DFT results

According to HISS, Na2HgGeTeSSe2 (P1) has a volume per atom of 27.3 Å³/atom.
At the DFT-LDA level, Pb2MgSnTe4 (R-3m) shows a volume per atom of 30.3 Å³/atom.
According to PBEsol+D3(BJ), MgO2 (Pa-3) ((001)-plane biaxial strain: -0.5%) has a volume per atom of 9.2 Å³/atom.
At the rSCAN level, CaSrSTe (R3m) shows a volume per atom of 29.9 Å³/atom.
According to r²SCAN, In5N2PAs2 (R3m) (+0.8% biaxial strain in the (0001) plane) has a volume per atom of 22.6 Å³/atom.
According to PET-OMAD-S+D3(BJ) (machine-learned potential), CdZn2SeTe2 (Imm2) has a volume per atom of 26.9 Å³/atom.
According to SevenNet-l3i5 (machine-learned potential), MgZn4SSe4 (I-4m2) (-1% strain applied along the [001] axis) has a volume per atom of 23.5 Å³/atom.
At the r²SCAN level, InGa2Al3As4Bi2 (Cm) shows a volume per atom of 26.6 Å³/atom.